DFT results

TASK run on an O vacancy with Mg in place of Hf beside it near the interface of amorphous HfO2 on amorphous In2O3, 0.6 Å into the amorphous In2O3 from interface 1 (remark: one site in one model; a metastable level in HSE06; the glass itself may hold the carrier; a nearby site is lower; a lower state of another sort isn't counted; the same calculation in HSE06 missed its lab check) finished: Fermi level above the amorphous In2O3 VBM at which charge states +1 and 0 have equal formation energy = 0.68 eV